DFT results

intermetallic Mn2Pd7Au3 (Fmmm) was studied in DFT (r2SCAN), where its enthalpy of formation equals -0.3 eV atom⁻¹.